DFT results

rev-vdW-DF2 run on CH₃CH(CH₂)NC(CH₂)NC(CH₃)CH₃ adsorbed on the Ni/Si-terminated NiSi(111) surface (remark: this method missed its lab check; the surface itself rearranges) finished: formation energy referenced to gas-phase CH₄, NH₃ and H₂ = 5.66 eV
r²SCAN+rVV10//rev-vdW-DF2 run on the reaction Rh(acac)(CO)2* + O* → Rh(CO)2* + CH3C(O)2CHC(CH3)O* on Rh(211), acac: acetylacetonate (remark: this method puts whole depositions too far uphill; the slab's lower magnetic state isn't used) finished: reaction energy with each species adsorbed separately = 0.29 eV
harmonic transition-state theory on RPBE//rev-vdW-DF2 run on loss of one O atom from adsorbed CHCO to the Ru(101̄1) surface, leaving CHC* and O* finished: log10 of the forward rate coefficient in s⁻¹ at 200 °C = 4.7, log10 of the forward rate coefficient in s⁻¹ at 300 °C = 6.1, log10 of the forward rate coefficient in s⁻¹ at 400 °C = 7.1, log10 of the reverse rate constant in s⁻¹ at 300 °C, per site at unit coverages = -2.4
transition-state theory on rev-vdW-DF2//r²SCAN+rVV10 run on bare Mo(110) surface, reaction [C4H10N]* + MoCl5 → Cl* + [C4H10N]MoCl4 at a full inhibitor layer of butylamine (bound by BuNH2 → C4H10N* + ½ H2; 5.9 per nm²), at a gas pressure of 10 Pa, in a 1.54 nm² simulation cell (remark: not checked against measurements; each molecule is taken to wait as the bound ion; from a constrained structure, not a true saddle; the adsorbed precursor is ionized, so this holds only at about one per cell; the top may be a constrained point on the way into the layer; with estimated vibrations) finished: log10 of the net turnover frequency in s⁻¹ at 250 °C, neglecting competing reactions = -14.3, log10 of the net turnover frequency in s⁻¹ at 400 °C, neglecting competing reactions = -11.3, log10 of the net turnover frequency in s⁻¹ at 550 °C, neglecting competing reactions = -9.3
HSE06 on r²SCAN geometries run on amorphous multicomponent oxide with In, Ga and Zn cations in a mole ratio of 1:1:2, O atom (bonded to 1 In and 2 Ga; 2.27 Å from the defect) at interstitial H (charge +1; as a hydroxyl; nearest metals Ga at 2.4 Å, Zn at 2.6 Å, Zn at 2.8 Å, Ga at 2.8 Å and In at 3.0 Å) (remark: such values missed their lab check; a learned potential made the glass) finished: electric quadrupole coupling constant C_Q of the O-17 nucleus = 5.27 MHz
ωB97M-V//r²SCAN+rVV10 run on 4H-SiC(112̄0) with all other sites capped by H, reaction H(g) + NH2* → NH* + H2(g) (abstraction by a radical) at a surface Si atom, H* on an C next to the site, 1.07 nm² cell (remark: not checked against measurements) finished: adsorption energy before reaction (negative if bound) = 0.05 eV, ΔE_rxn from the separated reactants to the separated products = 0.30 eV, product-complex energy relative to the separated reactants (products adsorbed, not yet desorbed) = 0.23 eV, E_des of the gaseous product = 0.07 eV
rev-vdW-DF2 run on a 6-layer stack of BN in Ab Bc Ca Ab Bc Ca stacking, sites lettered from the bottom, anions in capitals (remark: not checked against measurements) finished: vertical distance between the adjacent surface atomic planes of layers 1 and 2, counted from the bottom = 3.272 Å, vertical distance between the adjacent surface atomic planes of layers 2 and 3, counted from the bottom = 3.261 Å, vertical distance between the adjacent surface atomic planes of layers 3 and 4, counted from the bottom = 3.260 Å, vertical distance between the adjacent surface atomic planes of layers 4 and 5, counted from the bottom = 3.261 Å, vertical distance between the adjacent surface atomic planes of layers 5 and 6, counted from the bottom = 3.272 Å
HSE06 on r²SCAN geometries run on non-crystalline Ga-Zn oxide of metal composition Ga:Zn = 1:1, O atom (bonded to 2 Ga and 1 Zn; to 2 Ga and 2 Zn without the defect; 2.82 Å from the defect) at an O vacancy (charge 0; the missing O was bonded to 1 Ga and 3 Zn; nearest metals Zn at 1.5 Å, Ga at 1.7 Å, Zn at 1.8 Å, Zn at 2.5 Å and Ga at 3.3 Å) (remark: such values missed their lab check; a learned potential made the glass) finished: electric quadrupole coupling constant C_Q of the O-17 nucleus = 3.70 MHz
r²SCAN run on monoclinic hafnium oxide, V_O–V_O center, lowest-energy structure taken separately for each charge (remark: the supercell may bias an open shell's anisotropy; not checked against measurements) finished: lowest eigenvalue of the elastic dipole tensor in charge state -1, with the Fermi level at the VBM (positive for lattice expansion) = -7.5 eV, P_2 (principal elastic dipole components ordered P_1 ≤ P_2 ≤ P_3, positive = expansive), q = -1, E_F = E_VBM = -5.0 eV, maximum eigenvalue of the elastic dipole tensor P_ij for q = -1 and E_F = E_VBM (positive = expansive) = 2.8 eV
r²SCAN-D4//ωB97X-D3(BJ) (ωB97X-V for some structures) run on gas-phase reaction MoO2Br2 + SiH(NH2)3 → MoH(O)2Br + SiBr(NH2)3, second reactant: a molecular model of a hydride on nitride; surface modeled: silicon nitride (remark: not checked against measurements; the saddle lies below the separated products; another of the model's groups binds in the highest saddle, which may lie too low) finished: enthalpy of the singlet transition state relative to the separated reactants at 298 K = 21.6 kJ/mol
r²SCAN + one-dimensional multiphonon theory with HSE06 coupling run on wurtzite gallium nitride (P6₃mc), Mn_Ga–V_Ga center, total magnetic moment 4 μB for q = +1 and 5 μB for q = 0 (remark: the spin is unsure; a lower electronic state was found; from an extrapolated curve; other routes probably dominate; such values missed their lab check badly, and real capture can be far faster) finished: electron capture cross section by direct multiphonon emission at room temperature for the defect in charge state +1 = 2.7e-19 cm²
HISS run on interstitial H near the interface of SiO2 on Si(001) (model 3), 5.6 Å into the amorphous SiO2 from interface 1, bonded to 1 O at charge +1, bonded to 1 Si at charge -1 (remark: one site in one model; shallow levels aren't counted; its depth differs with its charge) finished: stable charge state at the Si VBM = 1 e, stable charge q with the Fermi energy at the bottom of the Si conduction band = -1 e
rev-vdW-DF2 with HSE06 band edges run on zinc-blende cadmium sulfide (F4̄3m), Zn_Cd, chemical potentials referenced to the elemental phases (remark: not checked against measurements) finished: defect formation energy E^f for a mid-gap Fermi level = -0.31 eV, preferred defect charge q with the electron chemical potential at mid-gap = 0.00 e
ωB97M-V//ωB97X-D3(BJ) run on vapor-phase oxidative addition (OA) step Co(CO)₃ + NH₃ → CoH(NH₂)(CO)₃ (remark: this method missed its lab check on transition metals' reaction enthalpies; a species has a lower, rearranged form) finished: 298 K reaction enthalpy = 46.9 kJ/mol, molar Gibbs energy change on reaction at 100 °C and a pressure of 1 bar = 97.6 kJ/mol, molar Gibbs energy change on reaction at 200 °C and a pressure of 1 bar = 111.2 kJ/mol, molar Gibbs energy change on reaction at 300 °C and a pressure of 1 bar = 124.6 kJ/mol, molar Gibbs energy change on reaction at 400 °C and a pressure of 1 bar = 137.8 kJ/mol
r²SCAN run on Mg-doped GaN (P63mc, 2.08% of Ga sites substituted, 9.2×10²⁰ cm⁻³), non-SOC calculation, ordered array of neutral impurities, host at its undoped r2SCAN lattice constants (remark: the same calculation in HSE06 missed its lab check) finished: ΔE_BM (pristine host, rigid-band model, equal hole density) = 0.229 eV, plasma effective mass of holes (undoped host, rigid bands, same carrier density) = 1.46 m₀, unscreened free-carrier plasma energy from rigid emptying of the undoped host's valence bands to the same hole concentration = 0.931 eV
scalar-relativistic LDA run on isolated system of one neutral manganese atom and one neutral silver atom, zero of energy at infinitely separated atoms, lowest electronic state obtained (remark: not checked against measurements) finished: energy relative to the separated atoms at R = 0.25 Å = 11852.6 eV, energy relative to the separated atoms at R = 0.3 Å = 7600.6 eV, energy relative to the separated atoms at R = 0.35 Å = 5107.0 eV, energy relative to the separated atoms at R = 0.4 Å = 3554.6 eV, energy relative to the separated atoms at R = 0.45 Å = 2550.3 eV, energy relative to the separated atoms at R = 0.5 Å = 1881.0 eV
HSE06 run on (Sc, Mo) co-doped monoclinic ZrO₂ (P21/c) with 6.25% Sc and 3.12% Mo on the cation sites, cell and ions relaxed to zero stress, single Zr₂₉Sc₂MoO₆₄ SQS cell finished: mean static k value at fixed strain = 19.9, lowest principal static dielectric constant at constant strain = 16.3, middle principal static relative permittivity at fixed strain = 20.6, maximum principal value of the clamped static dielectric tensor (constant strain) = 22.8
scalar-relativistic CCSD(T) run on isolated system of one neutral titanium atom and one neutral antimony atom, lowest-energy state found, separate α and β spatial orbitals (remark: less sure, as one determinant describes the pair poorly; unlike r2SCAN's) finished: twice the total spin projection (2S_z) at 1.5 Å = 1, twice the total spin projection (2S_z) at 1.8 Å = 1
HSE06 run on diamond cubic silicon, Ta_Si, charge -1, spin 1, about Td symmetry, nucleus: Si with 3 Si at 2.34 Å and 1 Ta at 2.49 Å, 2.49 Å from the atom with the most spin, mean of 4 alike (remark: the isotropic part lacks core polarization) finished: weakest principal silicon-29 hyperfine coupling = 27.9 MHz, ²⁹Si principal hyperfine coupling constant (intermediate in magnitude) = 27.9 MHz, silicon-29 hyperfine interaction along the principal axis of strongest coupling = 29.7 MHz
ωB97M-V//ωB97X-D3(BJ) run on gaseous CrCl, name: chromium monochloride (remark: not checked against measurements) finished: vertical ionisation energy (VIE) = 8.28 eV, adiabatic ionisation energy = 8.20 eV, VEA = 0.93 eV
RPBE-D3//r²SCAN+rVV10 run on N₂ adsorption complex on OH-covered amorphous InGaZnO₄, with 6.9 OH groups/nm², 0.86 intact molecules per nm² (remark: not checked against measurements; one small patch, and a learned potential made the glass; the surface is metastable, as it has a lower form) finished: adsorption energy E_ads (negative = exothermic) = -0.19 eV
PBEsol on rescaled r²SCAN geometries run on hexagonal palladium silicide (P6̄2m), Oᵢ, lowest-energy site, O referenced to gas-phase O₂ (remark: not checked against measurements) finished: energy of solution ΔE_sol (ZPE not included) = -0.13 eV, solution energy including r2SCAN zero-point energy = -0.12 eV
ωB97M-V without VV10//ωB97X-D3(BJ) run on gaseous NbOBr3, name: tribromooxoniobium (remark: not checked against measurements) finished: mean electronic polarisability at zero frequency = 16.0 Å³
r²SCAN run on tetragonal copper dialuminide (I4/mcm), free-standing (110) slab, 0.57 nm thick,, 5-atomic-layer slab with two Al-terminated surfaces, each cleaved 1.35 Å above the underlying Al layer, top side carrying an ordered O adlayer of 4.9 × 10¹⁴ atoms/cm² (remark: this method missed its lab check on elements' work functions) finished: average work function of the top and bottom surfaces = 4.97 eV
B3LYP-D4/C-PCM with no outer waters run on [CrCl(OH)₂(H₂O)₃](aq), octahedral quartet, three unpaired electrons finished: Cr–Cl bond length = 2.392 Å, r(Cr-OH) = 1.897 Å, shortest Cr–OH2 bond length = 2.072 Å, Cr–H2O bond length (max) = 2.127 Å
r²SCAN ΔSCF on r²SCAN+rVV10 geometries run on bare Co(0001), Cl atom (in Cl2Si; bonded to Si) of reacted SiHCl3 (split into Cl2Si (on Co), H (on Co) and Cl (on Co)), coverage 1.19 per nm² (remark: its lab check passed, but had no case like this; other products may be lower) finished: BE(Cl 2p3/2) relative to the Fermi edge with single-line experimental calibration = 198.93 eV
GGA-PBEsol run on tetragonal (P42/nmc) Hf0.5Zr0.5O2 with Y on 3.12% of the cation sites, Sc on 3.12% of the cation sites and compensating vacancies on 1.56% of the O sites, stress-free, one quasi-random Hf15Zr15YScO63 cell (remark: not checked against measurements) finished: orientationally averaged ε_∞ = 5.33
HSE06+D3(BJ)//r²SCAN+rVV10 run on 2-atom Mo nucleus on a substrate-free MoS₂ monolayer with one S vacancy for every 16 top S sites, lowest-energy structure found, unreacted with the surface (remark: the same calculation in r2SCAN+rVV10 missed its lab check; rests on an intact structure that is metastable against reacting with the surface; the program warned about an electronic state; the flat form isn't level) finished: binding energy per atom relative to free atoms (positive = bound) = 3.93 eV
ωB97M-V//r²SCAN+rVV10 run on hydroxylated α-cristobalite SiO₂(101) surface with a single-silanol density of 4.9 OH/nm², etch step (*O)2(*S)SiF + HF(g) + HF(g) → (*O)(*S)SiF2 + *OH + HF(g) (HF breaking the Si-O back bond, with a second HF as the proton's relay; S in place of one of the site's O neighbours), cell area 1.63 nm² (remark: r2SCAN+rVV10 missed its lab check on barriers; a higher saddle may lie on the way) finished: intrinsic barrier from the adsorbed state = 1.73 eV, apparent activation barrier relative to the separated reactants = 0.54 eV, reverse barrier height referenced to the adsorbed products = 0.96 eV
r²SCAN-D4//ωB97X-D3(BJ) run on the gas-phase ion-pair formation e⁻ + Si(OtBu)3 → Si(OtBu)2⁺ + OtBu⁻ + e⁻ (remark: not checked against measurements) finished: thermodynamic threshold energy at 0 K = 8.93 eV
PBE0-D3(BJ)//ωB97X-D3(BJ) run on GeH(thf)⁻/GeH₂(thf) DEA channel (gas phase, H atom loss, product anion as loosely associated fragments), thf: tetrahydrofuran (remark: not checked against measurements) finished: thermodynamic threshold energy at 0 K = 2.06 eV
harmonic transition-state theory on r²SCAN+rVV10//rev-vdW-DF2 run on the reaction CH2CO* → CHCO* + H* on Pt(111) (remark: the same calculation in rev-vdW-DF2 missed its lab check on barriers) finished: log10 of the forward rate coefficient in s⁻¹ at 200 °C = 7.2, log10 of the forward rate coefficient in s⁻¹ at 300 °C = 8.2, log10 of the forward rate coefficient in s⁻¹ at 400 °C = 8.9, log10 of the reverse rate constant in s⁻¹ at 300 °C, per site at unit coverages = 5.6, log10 of the reaction probability per incident gas molecule at 300 °C = 0.0